Simulation summary

LuAu2 in No. 139 / vdW-DF-cx / volume: 19.4 Å³ per atom
Aurivillius-phase SrBi2Nb2O9 in No. 36 / HSE06, corrected for spin-orbit coupling / formation energy: -2.25 eV per atom